Calculated properties

In-Ga-O in the amorphous phase (In:Ga at. ratio 3:1), In atom (with a share of the trapped electrons; neighbours O at 2.14, 2.31, 2.31 and 2.45 Å; nearest metal In at 2.91 Å; 4.28 Å from the defect) at interstitial H (charge -1; as a hydroxyl; nearest metals Ga at 2.7 Å, Ga at 2.7 Å, In at 2.8 Å, In at 2.8 Å and Ga at 3.2 Å) by r2SCAN meta-GGA (remark: not checked against measurements; a learned potential made the glass; metals trap two of the electrons, and in HSE06 such forms are almost never as stable as charge +1; includes a lasting rearrangement of the glass; without the cell's charged background, about 0.2 eV higher per unit of positive charge; with the core hole its sign may differ) -> initial-state In 1s binding-energy shift (relative to its element's mean in the defect-free film) 0.38 eV, initial-state In 1s binding-energy shift (relative to the same atom without the defect) 0.30 eV
amorphous indium gallium zinc oxide with an atomic ratio of In:Ga:Zn = 2:3:1, In atom (bonded to 6 O; 3.70 Å from the defect) at interstitial H (charge +1; as a hydroxyl; nearest metals Ga at 2.4 Å, Ga at 2.7 Å, Ga at 2.7 Å, Ga at 3.4 Å and In at 3.5 Å) by r2SCAN meta-GGA (remark: not checked against measurements; a learned potential made the glass; without the cell's charged background, about 0.2 eV higher per unit of positive charge; with the core hole its sign may differ) -> initial-state In 1s binding-energy shift (relative to its element's mean in the defect-free film) -0.17 eV, initial-state In 1s binding-energy shift (relative to the same atom without the defect) 0.08 eV
amorphous In2O3, In atom (bonded to 5 O; 3.14 Å from the defect) at interstitial H (charge -1; as a hydroxyl; nearest metals In at 2.5 Å, In at 2.6 Å, In at 2.8 Å, In at 2.8 Å and In at 3.0 Å) by r2SCAN meta-GGA (remark: not checked against measurements; a learned potential made the glass; it may ionize in a larger cell; metals trap two of the electrons, and in HSE06 such forms are almost never as stable as charge +1; includes a lasting rearrangement of the glass; without the cell's charged background, about 0.2 eV higher per unit of positive charge; with the core hole its sign may differ) -> initial-state In 1s binding-energy shift (relative to its element's mean in the defect-free film) 0.07 eV, initial-state In 1s binding-energy shift (relative to the same atom without the defect) 0.26 eV
amorphous In-Ga-Zn oxide (In:Ga:Zn = 5:1:3), In atom (bonded to 6 O; 3.32 Å from the defect) at interstitial H (charge -1; as H on metal; nearest metals Zn at 1.7 Å, In at 1.9 Å, Zn at 2.6 Å, In at 3.2 Å and In at 3.3 Å) by r2SCAN meta-GGA (remark: not checked against measurements; a learned potential made the glass; usually not the lowest form at this charge; includes a lasting rearrangement of the glass; without the cell's charged background, about 0.2 eV higher per unit of positive charge; with the core hole its sign may differ) -> initial-state In 1s binding-energy shift (relative to its element's mean in the defect-free film) -0.31 eV, initial-state In 1s binding-energy shift (relative to the same atom without the defect) -0.23 eV
In-Zn-O in the amorphous phase (In:Zn at. ratio 1:2), In atom (bonded to 4 O; to 5 O without the defect; 2.76 Å from the defect) at an O vacancy (charge +2; the missing O was bonded to 1 In and 3 Zn; nearest metals Zn at 2.0 Å, Zn at 2.1 Å, Zn at 2.5 Å, In at 2.8 Å and In at 2.9 Å) by r2SCAN meta-GGA (remark: not checked against measurements; a learned potential made the glass; includes a lasting rearrangement of the glass; without the cell's charged background, about 0.2 eV higher per unit of positive charge; with the core hole its sign may differ) -> initial-state In 1s binding-energy shift (relative to its element's mean in the defect-free film) 0.66 eV, initial-state In 1s binding-energy shift (relative to the same atom without the defect) 0.50 eV
amorphous indium gallium zinc oxide with an atomic ratio of In:Ga:Zn = 3:2:1, In atom (bonded to 4 O; 3.83 Å from the defect) at interstitial H (charge -1; as a hydroxyl; nearest metals Ga at 2.3 Å, Ga at 2.6 Å, Zn at 2.6 Å, Ga at 2.7 Å and In at 2.9 Å) by r2SCAN meta-GGA (remark: not checked against measurements; a learned potential made the glass; it may ionize in a larger cell; metals trap two of the electrons, and in HSE06 such forms are almost never as stable as charge +1; without the cell's charged background, about 0.2 eV higher per unit of positive charge; with the core hole its sign may differ) -> initial-state In 1s binding-energy shift (relative to its element's mean in the defect-free film) 0.23 eV, initial-state In 1s binding-energy shift (relative to the same atom without the defect) 0.09 eV
amorphous indium gallium zinc oxide with an atomic ratio of In:Ga:Zn = 5:1:6, In atom (bonded to 5 O; 2.16 Å from the defect) at an O vacancy with one H 2.5 Å away (charge -1; as H on metal; the missing O was bonded to 3 In; the metals nearest to the vacant site are In at 1.9 Å, In at 2.2 Å, In at 2.4 Å, In at 2.5 Å and Ga at 3.6 Å) by r2SCAN meta-GGA (remark: not checked against measurements; a learned potential made the glass; it may ionize in a larger cell; metals trap two of the electrons, and in HSE06 such forms are almost never as stable as charge +1; includes a lasting rearrangement of the glass; without the cell's charged background, about 0.2 eV higher per unit of positive charge; with the core hole its sign may differ) -> initial-state In 1s binding-energy shift (relative to its element's mean in the defect-free film) 0.10 eV, initial-state In 1s binding-energy shift (relative to the same atom without the defect) 0.06 eV
amorphous In-Ga-Zn oxide (In:Ga:Zn = 4:1:1), In atom (bonded to 5 O; 3.90 Å from the defect) at an O vacancy with one H 3.6 Å away (charge -1; as H on metal; the missing O was bonded to 2 In, 1 Ga and 1 Zn; the metals nearest to the vacant site are Zn at 1.8 Å, In at 1.8 Å, Zn at 2.5 Å, In at 2.7 Å and In at 3.5 Å) by r2SCAN meta-GGA (remark: not checked against measurements; a learned potential made the glass; it may ionize in a larger cell; metals trap two of the electrons, and in HSE06 such forms are almost never as stable as charge +1; without the cell's charged background, about 0.2 eV higher per unit of positive charge; with the core hole its sign may differ) -> initial-state In 1s binding-energy shift (relative to its element's mean in the defect-free film) -0.11 eV, initial-state In 1s binding-energy shift (relative to the same atom without the defect) -0.33 eV